Computed values

ordered CdS0.75Se0.125Te0.125 in R3m, neutral Cd vacancy (site 5 of 8), 48-atom supercell, referenced to the pure elements by LDA (remark: doubtful: it includes the strain energy of another functional's geometry) -> formation enthalpy 4.06 eV
Sr2PdCu4Sb3 in C222, Ga substituting for Sb (4-fold site), 1 in 9 by r²SCAN -> mean density of states in a window of roughly ±0.4 eV centred on E_F 0.288 states/eV per atom
Zr3C2O in C2/m, (010) surface, 4.9 Å film by HSE -> calculated band gap 0.00 eV
Ca2IrPt3Al4 in P-4m2, neutral native Al interstitial, 30-atom supercell, referenced to the pure elements by rev-vdW-DF2 (remark: doubtful: it includes the strain energy of another functional's geometry) -> formation enthalpy 2.05 eV
Hf2NiC (001) in Cmcm, thickness t = 10.1 Å by vdW-DF3-opt2 -> mean density of states in a window of roughly ±0.2 eV centred on E_F 0.628 states/eV per atom
Mo6PtAl in P-4m2, neutral interstitial O atom, 32-atom supercell, referenced to the pure elements by r²SCAN -> formation enthalpy 0.10 eV
Sc4Ge3 in I-43d, In incorporated on the Ge sublattice, substitution level 1/12 by LDA -> energy of substitution 1.51 eV
Ni3Si4 (10-11) in R-3m, thickness t = 9.3 Å by BLYP (remark: doubtful: it includes the strain energy of another functional's geometry) -> surface energy γ 1.14 J/m^2